gas-phase reaction [InMe2(NH2)]2 → 2 InMe2(NH2)
functional: a collision-limit estimate on PBE0-D3(BJ)
remark: not checked against measurements
log10 of an upper bound on the high-pressure rate constant in s⁻¹ (200 °C): -1.4
log10 of an upper bound on the high-pressure rate constant in s⁻¹ (300 °C): 2.5
log10 of an upper bound on the high-pressure rate constant in s⁻¹ (400 °C): 5.2

the gas-phase reaction [FeI2]2 → 2 FeI2
functional: a collision-limit estimate on r2SCAN-D4//PBE0-D3(BJ)
remark: not checked against measurements; a ground state's spin is unsure
log10 of an upper bound on the high-pressure rate constant in s⁻¹ (200 °C): -1.1
log10 of an upper bound on the high-pressure rate constant in s⁻¹ (300 °C): 2.3
log10 of an upper bound on the high-pressure rate constant in s⁻¹ (400 °C): 4.8